Calculated properties

## Zn4Th (space group I4/mmm, #139), (100) face, 4.2-Å-thick slab
PET-OMat-S (machine-learned potential) results
surface energy per unit area: 1.14 J m⁻²

## TiZrAs2Te2 (space group Imm2, #44), (100) face, 3.6-Å-thick slab
TM results
ionisation energy: 4.50 eV

## ZnRhHfSc (space group F-43m, #216), neutral point defect V_{Rh}, calculated in a cell of 32 atoms
optB86b-vdW results
near-Fermi-level density of states (DOS, window half-width ≈ 0.4 eV): 0.765 states/eV per atom

## SnPbS2 (space group R-3m, #166), point defect Al_{Sn}, 1-in-7 replacement
MS-PBEl results
remark: doubtful: it includes the strain energy of another functional's geometry
substitution energy: -0.41 eV

## O1-NiO2 (space group P-3m1, #164), point defect Zn_{Ni}, x_Zn = 16.7%
RS-DDH results
calculated energy separation between the highest filled and lowest empty states: 0.787 eV
total magnetic moment per cell: 2 μ_B
largest on-site spin moment: 0.300 μ_B

## TaTlF6 (space group R-3m, #166), (11-20) face, 7.8-Å-thick slab
DFT-r2SCAN results
electron affinity: 3.41 eV

## VYO3 (space group Pnma, #62), point defect As_{O} (4-fold site), 1-in-24 replacement
DFT-PBEsol results
near-Fermi-level density of states (DOS, window half-width ≈ 0.4 eV): 0.476 states/eV per atom
degree of spin polarisation around E_F: 95.52 %
total magnetic moment per cell: 15 μ_B
largest on-site spin moment: 1.501 μ_B

## Al3GaCo3 (space group R-3m, #166)
DFT-r2SCAN results
near-Fermi-level density of states (DOS, window half-width ≈ 0.4 eV): 0.402 states/eV per atom
degree of spin polarisation around E_F: 25.18 %
largest on-site spin moment: 0.412 μ_B

## SnNb2 (space group I4/mmm, #139), (001) face, 9.1-Å-thick slab
DFT-PBEsol results
calculated energy band gap: 0.00 eV

## ZnTi5Sb2 (space group I4/mcm, #140)
OFR2 results
remark: doubtful: it includes the strain energy of another functional's geometry
ΔH_f: -0.48 eV/atom

## GaTi2 (space group I4/mmm, #139), point defect Si_{Ga}, 1-in-9 replacement
DFT-PBEsol results
substitution energy: -0.48 eV

## Pt2Al3 (space group P-3m1), (11-20) surface, 8.4 Å film
rMS-RPBEl results
remark: doubtful: it includes the strain energy of another functional's geometry
surface energy per unit area: 1.55 J m⁻²